Computed values

1. α-quartz SiO2 (space group P3221), Fe on Si's site, net spin 4 μB at charge 0 and 5 μB at charge -1, in a metastable form at charge -1: DD-r²SCAN trap level Et − Ev (0/-1) 2.99 eV, trap depth Ec − Et (0/-1) 7.59 eV
2. (Ga, Ta)-codoped t-ZrO2 (P42/nmc) with dopants on 6.25% and 6.25% of cation sites, respectively, fully relaxed, single Zr28Ga2Ta2O64 SQS: DFT-PBEsol (remark: not checked against measurements; the cell is held, and may deform if free) direction-averaged optical permittivity 5.53
3. unsupported 6-cation-layer Hf0.5Zr0.5O2 (010) slab cleaved from the monoclinic P21/c phase, Hf and Zr on alternating planes, each surface covered with 2 H2O per 27 Å² cell: r²SCAN+rVV10 (remark: not checked against measurements) energy measured from the monoclinic (P21/c) bulk and a reservoir of free H2O at 0 K -44.9 meV per cation
4. bixbyite In2O3 (space group Ia-3), S on O's site, charge +1, spin 1/2, about C1 symmetry, nucleus: In with 5 O at 2.09 to 2.22 Å and 1 S at 2.81 Å, 2.81 Å from the atom with the most spin: PBEsol on HSE06 geometries (remark: this charge is never the stable one) indium-115 quadrupole coupling constant eQV_zz/h -122 MHz, spin density integrated over the atom's Voronoi cell 0.020 electrons
5. the gas-phase reaction Y(hfac)3 → Y(hfac)2 + hfac, hfac: hexafluoroacetylacetonato: a collision-limit estimate on PBE0-D3(BJ) (remark: not checked against measurements) log10 of an upper bound on the high-pressure rate constant in s⁻¹ at 200 °C -29.6, log10 of an upper bound on the high-pressure rate constant in s⁻¹ at 300 °C -20.7, log10 of an upper bound on the high-pressure rate constant in s⁻¹ at 400 °C -14.4
6. SnO2 (P42/mnm) doped on the O site at an atomic ratio F/(F + O) = 1.04% (5.7×10²⁰ cm⁻³), periodically repeated neutral dopants, lattice constants fixed at the undoped r2SCAN values, no SOC: DFT (r2SCAN) (remark: the same calculation in HSE06 missed its lab check) increase in the optical gap ΔEg,opt (undoped host, rigid bands, equal electron density) 1.027 eV, rigid-band conductivity effective mass of the pure host at the same free-electron density 0.344 m_0, rigid-band unscreened plasma energy of the pristine host at equal electron density 1.52 eV
7. amorphous mixed oxide of indium, gallium and zinc in the atomic proportions 3:1:2, O atom (bonded to 1 In, 1 Ga and 1 Zn; 2.02 Å from the defect) at an O vacancy (charge +2; the missing O was bonded to 1 In, 1 Ga and 2 Zn; nearest metals Zn at 2.0 Å, Zn at 2.3 Å, In at 2.6 Å, Ga at 2.6 Å and In at 3.3 Å): DFT (r2SCAN) (remark: such values missed their lab check; a learned potential made the glass) ¹⁷O QCC (C_Q) 5.21 MHz, asymmetry parameter of the nuclear quadrupole interaction 0.22
8. clean (111) surface of platinum, reaction Hf(NMe2)4 → C8H23HfN4* + H* (by C-H scission; Hf(NMe2)4 = tetrakis(dimethylamido)hafnium) at a full inhibitor layer of bis(dimethylamino)dimethylsilane (bound by SiMe2(NMe2)2 → SiC6H17N2* + ½ H2; 1.2 per nm²), less one molecule per cell,, 1.67 nm² surface unit cell, gas-phase pressure of 10 Pa: transition-state theory on optB88-vdW//r²SCAN+rVV10 (remark: not checked against measurements; assumes that the H is carried off; with estimated vibrations) log10 of the site-normalized net reaction rate in s⁻¹ at 150 °C, with competing channels neglected 0.2, log10 of the site-normalized net reaction rate in s⁻¹ at 250 °C, with competing channels neglected 2.6, log10 of the site-normalized net reaction rate in s⁻¹ at 350 °C, with competing channels neglected 3.9
9. gaseous WF2Cl, name: chlorodifluorotungsten: PBE0-D3(BJ)//ωB97X-D3(BJ) (remark: the doublet is spin-contaminated, so the true gap may differ much) electronic spin-state splitting E_doublet − E_quartet 0.31 eV
10. Ir(111) with 1.0 Br per nm² on its terrace, etch step *IrBr2 + *Br → IrBr3(g) (the Ir is an adatom, and takes Br from the terrace), 1.02 nm² cell: RPBE//r²SCAN+rVV10 (remark: not checked against measurements; the open-shell product is less sure) overall reaction energy to the desorbed products 2.81 eV, ΔE_des of the volatile product from its most stable adsorbed configuration located 2.85 eV
11. Sn_Mo defect 5.0 Å beneath the Si-terminated surface of tetragonal MoSi2(112): BEEF-vdW on rescaled rev-vdW-DF2 geometries (remark: the same calculation in rev-vdW-DF2 missed its lab check on pure metals) energy to substitute tin for molybdenum, with solid α-tin and solid molybdenum as reservoirs 5.08 eV
12. amorphous mixed oxide of indium, gallium and zinc in the atomic proportions 2:2:1, O atom (bonded to 1 Ga and 2 Zn at 1.85 to 2.00 Å), pristine, quenched model 7: DFT (r2SCAN) (remark: such values missed their lab check; a learned potential made the glass) ¹⁷O QCC (C_Q) 3.38 MHz, asymmetry parameter of the nuclear quadrupole interaction 0.56
13. InGaZnO4 in the amorphous phase, O atom (bonded to 2 In, 1 Ga and 1 Zn; 3.42 Å from the defect) at interstitial H (charge -1; as H on metal; nearest metals In at 1.8 Å, In at 1.9 Å, Ga at 3.1 Å, Ga at 3.2 Å and Zn at 3.4 Å): DFT (r2SCAN) (remark: not checked against measurements; a learned potential made the glass; usually not the lowest form at this charge; includes a lasting rearrangement of the glass; without the cell's charged background, about 0.2 eV higher per unit of positive charge; with the core hole its sign may differ) ΔEB(O 1s, initial state) with respect to the pristine-film O average 0.20 eV, initial-state oxygen 1s core-electron binding energy minus that of the same atom without the defect 0.01 eV
14. Nb single atom on a free-standing 1H-MoS2 monolayer with a single O-for-S substitution in the top S layer: HSE06+rVV10 on r²SCAN+rVV10 geometries (remark: the same calculation in r2SCAN+rVV10 missed its lab check) transition-state energy relative to the isolated atom, for passage through the sheet -1.28 eV, energy change from an adatom on the pristine sheet to the transition state for crossing the sheet 1.41 eV
15. surface reaction MoOI3_ads → MoOI2_ads + I_ads on Mo(110) with 8.0 × 10¹⁴ cm⁻² of preadsorbed O, simulation cell of 1.12 nm² in the surface plane: r²SCAN+rVV10//rev-vdW-DF2 (remark: this method puts whole depositions too far uphill; the layer rearranges into a higher form than its reference, and a lower one may exist) reaction energy at infinite separation of the adsorbed species -0.25 eV
16. amorphous mixed oxide of indium, gallium and zinc in the atomic proportions 1:1:4, Zn atom (bonded to 4 O at 1.94 to 2.02 Å), pristine, quenched model 1: r²SCAN with semicore states (remark: such values missed their lab check; a learned potential made the glass) electric quadrupole interaction constant C_Q(⁶⁷Zn) 24.1 MHz
17. pristine aluminum (111) substrate, surface Al atom (bonded to 11 Al, and to Mo of the adsorbate; 2.3 Å below the adsorbate-free surface's top heavy atom; one of 2 alike) beside the adsorbed product of the step MoO2Cl* → MoO2* + Cl* (earlier: MoO2Cl2 dissociates at its bond to Cl), surface coverage 0.91 nm⁻²: PBEsol ΔSCF on r²SCAN+rVV10 geometries (remark: its lab check passed, but had no case like this; the product may have lower forms) Al 2p3/2 core-level binding energy relative to EF (calibrated against one experimental peak) 72.50 eV, Al 2p3/2 BE shift from the substrate signal -0.14 eV
18. Al3Ir (space group #194), Ir_Al center, Al 4f site: LAK + defect scattering theory (remark: not checked against measurements; the lattice has imaginary phonons in one or more functionals) direction-averaged residual resistivity per atomic percent in the dilute limit 66.1 μΩ cm per at.%
19. borophosphosilicate glass with three B and two P to 14 Si (modelled as Si28B6P4O75), reaction P-O + H2 → P-H + H-O of one molecule with one P-O bond, at one 1.56 Å bond picked for a low transition state, with the attacked P bonded to 4 O, and the leaving O to 1 P and 1 Si at an angle of 152° to the bond, before the molecule comes: r²SCAN+rVV10 (remark: the glass is a bond-switching model) partial charge of the attacked phosphorus from Bader analysis 3.77 e, leaving O Bader charge -1.61 e
20. HF-assisted hydrolysis of the Si–O bond in the SiO2 cluster model Si(OH)3-OSi(OH)3 in aqueous solution, 3 additional explicit water molecules, 1 M etchant, associative mechanism: LC-ωPBE-D3(BJ)/SMD//B3LYP-D4 (remark: this method missed its lab check) Δ‡G at 25 °C (greatest increase from the reactants or any preceding local minimum) 87.2 kJ mol⁻¹, log₁₀(k_TST/s⁻¹) per bond (25 °C, [etchant] = 1 M) -2.5
21. unsupported 8-cation-layer HfO2 (-101) slab cleaved from the monoclinic P21/c phase, bare slab subjected to a biaxial strain of -1.5%: LDA on r²SCAN+rVV10 geometries (remark: not checked against measurements) surface energy σ (mean of both faces, relative to the equally strained crystal) 1.75 J/m^2, E_rel (ref. bulk m-phase, P21/c, at zero strain) 458.6 meV per cation, E_bulk(parent crystal, same strain) − E_bulk(monoclinic P21/c, unstrained) -1.3 meV per cation, vacuum-level difference ΔE_vac between the two sides (absolute value) 0.00 eV
22. MoOCl4 adsorbed on bare RuAl(110), coverage 1.00 per nm², intact: vdW-DF2 (remark: at best metastable, as a reacted form is lower in r2SCAN+rVV10) shortest interfacial Mo-Al bond, adsorbate Mo to substrate Al 2.71 Å
23. Si(100)-(2×1), with one F on each dimer atom, etch step F2(g) → F (on a further Ge and a further Si) + F (on a further Si), with the surface's Ge-Si parted (the first reaction of F2 near the Si-Ge back bond of (*Ge)SiF3; once the site has reacted with 2 F2; Ge in place of three of the site's Si neighbours), 1.18 nm² cell: transition-state theory on r²SCAN+rVV10 (remark: this method missed its lab check on barriers; a lower path may exist; another bond may react more easily; the saddle may be that of another motion) log10 of the reaction rate per free site (s⁻¹) from the gas at 1 Torr and 25 °C 3.0, log10 of the reaction rate per free site (s⁻¹) from the gas at 1 Torr and 250 °C 3.0, log10 of the reaction rate per free site (s⁻¹) from the gas at 1 Torr and 600 °C 3.2, log10 of the first-order rate constant in s⁻¹ for reaction of the adsorbed reactant at 25 °C 10.0, log10 of the first-order rate constant in s⁻¹ for reaction of the adsorbed reactant at 250 °C 10.8
24. reaction RhCp(CO)2* → Rh(CO)2* + (Cp)* on Rh(111) precovered with 1.9 (Cp) per nm², simulation cell of 1.57 nm² in the surface plane: harmonic transition-state theory on r²SCAN+rVV10//rev-vdW-DF2 (remark: the same calculation in rev-vdW-DF2 missed its lab check on clean surfaces' barriers; DFT didn't follow the whole path; the slab's lower magnetic state isn't used; may be too fast, as any rise to the separated fragments isn't counted) log10 of the rate constant of the forward reaction in s⁻¹ at 200 °C 3.9, log10 of the rate constant of the forward reaction in s⁻¹ at 300 °C 5.3, log10 of the rate constant of the forward reaction in s⁻¹ at 400 °C 6.3, log10(sr) at 300 °C, with sr the reactive sticking coefficient without blocking by the layer 0.0
25. rutile SnO2 (space group P42/mnm), F on O's site next to Ga on Sn's site, charge 0, atom: F with 2 Sn at 2.14 to 2.16 Å, 1 Ga at 2.29 Å and 1 O at 2.59 Å, part of the defect: DFT (r2SCAN) ground-state q_Bader(F) -0.79 e
26. a-GaZnO (Ga:Zn = 2:1), O atom (bonded to 2 Ga and 1 Zn; 2.86 Å from the defect) at interstitial H (charge -1; as H on metal; nearest metals Ga at 1.6 Å, Ga at 1.9 Å, Ga at 2.6 Å, Zn at 2.7 Å and Zn at 3.2 Å): DFT (r2SCAN) (remark: not checked against measurements; a learned potential made the glass; usually not the lowest form at this charge; without the cell's charged background, about 0.2 eV higher per unit of positive charge; with the core hole its sign may differ) ΔEB(O 1s, initial state) with respect to the pristine-film O average 0.31 eV, initial-state oxygen 1s core-electron binding energy minus that of the same atom without the defect 0.04 eV
27. TiSi2 (space group Fddd), interstitial F, with a the shortest axis and c the longest: RPBE + defect scattering theory (remark: not checked against measurements; a host atom left its site as it relaxed) direction-averaged residual resistivity per atomic percent in the dilute limit 22.3 μΩ cm per at.%
28. the aqueous cleavage of the Si-F bond of Si(OSiH3)(OH)2-F (a cluster model of fluorinated SiO2) by OH⁻, 3 further explicit waters, etchant at 1 mol/L, associative path: B3LYP-D4/C-PCM (remark: this method missed its lab check) increase in Gibbs energy at 25 °C across the pair of points setting the barrier in ωB97M-V 63.7 kJ mol⁻¹
29. 180° ferroelectric domain wall lying in the (11-20) plane of wurtzite InN, armchair IDB, +4% biaxial strain in the c-plane: DFT-PBEsol (remark: not checked against measurements; one structure has almost no gap) γDW 180.9 mJ/m², Ea for one-step motion of the whole domain wall, per unit area 122.1 mJ/m²
30. Zr-substituted perovskite SrTiO3 (1 Zr on Ti sites per 4 formula units), (110) film biaxially strained by -2%, space group P1, axes apc ≤ bpc, single-domain state at 0 K, mechanically clamped: DFT (LDA) (remark: the same calculation in r2SCAN+rVV10 missed its lab check; for one orientation of the dopants; the cell is polar, so this may be a frozen ferroelectric's response; omits the quantum motion that keeps real SrTiO3 non-polar) directionally averaged static relative permittivity εr 148, zero-frequency dielectric constant for E ⊥ film plane 92.3, εs along a 113, static dielectric constant along b 133, static k value in the c direction 199
31. TiCuSi (space group #62), structure optimized with r2SCAN, axes chosen so that c > a > b: r²SCAN + Boltzmann transport with a constant mean free path (remark: not checked against measurements) transverse orbital magnetoresistance ratio averaged over three axes for field times mean free path of 100 T nm 1.6 %, transverse orbital magnetoresistance ratio averaged over three axes for field times mean free path of 1000 T nm 44 %, orbital Δρ/ρ (B ∥ I, three-axis average, Bℓ = 100 T nm) 0.98 %, orbital Δρ/ρ (B ∥ I, three-axis average, Bℓ = 1000 T nm) 27 %
32. Ru(CO) on Ru(0001) with 11.8 preadsorbed O atoms per nm², simulation cell of 1.02 nm² in the surface plane: RPBE//rev-vdW-DF2 (remark: the same calculation in rev-vdW-DF2 missed its lab check on clean surfaces) energy of formation from Ru(s), CH4(g), H2O(g) and H2(g) 3.08 eV, ΔE_ads relative to the clean surface (positive = weaker adsorption) 0.56 eV